Calculated properties

Calculations on ordered AlP0.75As0.25 (P-4m2) (+1% (001) biaxial strain) with DD-RSH-CAM yield a computed smallest direct gap of 2.198 eV.
Calculations on Mg2Pt3As (R-3m) with rev-vdW-DF2 yield a formation energy of -0.58 eV atom⁻¹.